DFT results

Task: estimate the PBEsol result for Sr4GeS5 in I4/m, no. 87 (remark: doubtful).
Answer: mean electron effective mass 0.29 m_e

Q: What does PBEsol give for Mg2HgSe2Te in Cm, no. 8?
A: The mean electron effective mass is 0.12 m_e.

Q: What does r2SCAN give for lithium indate in R-3m, no. 166?
A: The mean electron effective mass is 0.34 m_e.

Task: estimate the r2SCAN result for silicon(IV) oxide in I4/m, no. 87 (at the lattice parameters of GeO2).
Answer: mean electron effective mass 0.38 m_e
When SiO2 (amorphous) is measured, the electron mass is 0.5 m_e (film, tunnelling effective mass, thermally grown thin oxide, Fowler-Nordheim tunnelling).

Task: estimate the PBEsol result for LaTiNO2 in I2_12_12_1, no. 24.
Answer: mean electron effective mass 1.12 m_e

Q: What does HSE06 give for MgBH5 in C2/c, no. 15?
A: The mean electron effective mass is 0.61 m_e.

Task: estimate the LDA result for ordered ZnSn0.5Si0.5P2 in I-4, no. 82.
Answer: mean electron effective mass 0.36 m_e

Q: What does HSE06 give for Ba2GaNbO6 in P4/mmm, no. 123 ([100] axis strained by -2.4%, remaining dimensions unchanged) (remark: doubtful)?
A: The mean electron effective mass is 0.43 m_e.